We ran r2SCAN+U+rVV10 on orthorhombic GaIn2FeO6 (space group Pmma) and found that its maximum on-site magnetic moment is 3.86 Bohr magnetons, its μ_0M is 0.00 T and its energy gain of the FM state over the most stable alternative spin configuration is -141 meV per magnetic atom. When monoclinic VSnO2 (space group P2_1/c) is calculated with r2SCAN+U+rVV10 (remark: the magnetic order is undecided), the maximum on-site magnetic moment is 1.48 Bohr magnetons, the μ_0M is 0.00 T, the magnitude of the spin polarization at the Fermi level is 0.00 % and the energy gain of the FM state over the most stable alternative spin configuration is 0.0 meV per magnetic atom. When Co5Al2Te3 (space group P63mc) is calculated with r2SCAN+rVV10 (remark: the magnetic order is undecided), the maximum on-site magnetic moment is 2.02 Bohr magnetons, the μ_0M is 0.26 T, the magnitude of the spin polarization at the Fermi level is 9 % and the energy gain of the FM state over the most stable alternative spin configuration is 0.0 meV per magnetic atom. We ran r²SCAN on Fe3Al8 (space group C2/c) and found that its maximum on-site magnetic moment is 1.18 Bohr magnetons, its μ_0M is 0.00 T, its magnitude of the spin polarization at the Fermi level is 0.00 % and its energy gain of the FM state over the most stable alternative spin configuration is -53 meV per magnetic atom. We ran r²SCAN on Sr2RuIO6 (space group P-1) and found that its maximum on-site magnetic moment is 1.36 Bohr magnetons, its μ_0M is 0.00 T, its magnitude of the spin polarization at the Fermi level is 0.00 % and its energy gain of the FM state over the most stable alternative spin configuration is -98 meV per magnetic atom. We ran r²SCAN on tetragonal Tl4Pd11NiH3 (space group P4mm) (remark: the magnetic order is undecided) and found that its maximum on-site magnetic moment is 0.47 Bohr magnetons, its μ_0M is 0.02 T, its magnitude of the spin polarization at the Fermi level is 44 % and its energy gain of the FM state over the most stable alternative spin configuration is 2 meV per magnetic atom. We ran r²SCAN on monoclinic MnZn3PrN4 (space group C2/m) (remark: 4f moments left out) and found that its maximum on-site magnetic moment is 2.90 Bohr magnetons, its μ_0M is 0.00 T, its magnitude of the spin polarization at the Fermi level is 0.00 % and its energy gain of the FM state over the most stable alternative spin configuration is -243 meV per magnetic atom. We ran r²SCAN on tetragonal V4Mn5Mg7O16 (space group P-4m2) and found that its maximum on-site magnetic moment is 4.08 Bohr magnetons, its μ_0M is 0.00 T and its energy gain of the FM state over the most stable alternative spin configuration is -182 meV per magnetic atom.